- LaPd2Y (space group P4/mmm), neutral H_i center, 32-atom cell, from the pure elements: vdW-DF2 (remark: doubtful: it includes the strain energy of another functional's geometry) formation enthalpy 0.09 eV
- Cd3Mg3S2Se4 (space group P3m1), Al_Cd center (next to 3 S and 1 Se), 1 in 12: hybrid DFT (HSE06) (remark: doubtful) cell spin magnetic moment 0.000 μB, highest spin magnetic moment among all atomic sites 0.000 μB
- Ba2Cl6Sr (space group P-62m), S_Cl center (12-fold site), 5.56% S: DFT (r2SCAN) cell spin magnetic moment 1 μB, highest spin magnetic moment among all atomic sites 0.772 μB
- ordered Sr0.5Ca0.5UO4 (space group P2/m), neutral V_U center (site 1 of 2), 24-atom cell: DFT (r2SCAN) cell spin magnetic moment 2 μB, highest spin magnetic moment among all atomic sites 0.872 μB
- Ca2AgAl7 (space group P4mm), neutral Ag vacancy, 40-atom cell: HISS density of states N(E) averaged over approximately EF ± 0.4 eV 0.205 states/eV per atom
- pilsenite (Bi4Te3), Sr_Bi center (6-fold site), 1 in 16: hybrid DFT (HSE06) calculated E_LUMO − E_HOMO 0.000 eV
- Hf2S6V (space group R-3): r2SCAN+D3(BJ) unit cell dimension a 6.109 Å, c 17.33 Å, crystal density 5.339 g cm⁻³, average nearest-neighbor distance 2.438 Å, average layer-to-layer distance 5.777 Å
- BaO8Sr2V2 (space group R3m): hybrid DFT (HSE06) volume 14.9 Å3/atom
- Ca2Ni (space group Pnma): DFT-PBEsol lowest optical phonon frequency at Γ (imaginary shown as negative) 22.37 1/cm
- Ca3Mg4 (space group I4/mmm): PET-MAD-S 1.6 (machine-learned potential) enthalpy of formation -0.04 eV atom⁻¹
- Ag2Au3In3 (space group P63/mcm): DFT (r2SCAN) density of states N(E) averaged over approximately EF ± 0.4 eV 0.269 states/eV per atom
- Al8C3N4 (space group R-3m), In_Al center (next to 1 N), 1 in 24: r2SCAN+D4 density of states N(E) averaged over approximately EF ± 0.4 eV 0.088 states/eV per atom